trigonal RbCr(SO$_4$)$_2$ in P$\bar{3}$ was studied in r2SCAN+U, where its C$_{11}$ equals 91.1 GPa, its C$_{12}$ equals 8.7 GPa, its C$_{13}$ equals 17.7 GPa, its C$_{33}$ equals 34.6 GPa, its C$_{44}$ equals 25.6 GPa and its C$_{14}$ equals 0.2 GPa.
Within r2SCAN, orthorhombic AgTe$_2$F$_{11}$ in Ima2 is found to have an electric field gradient (EFG) V$_{zz}$ at silver nuclei of 11.0 ×10²¹ V/m² and a η$_Q$(Ag) of 0.21.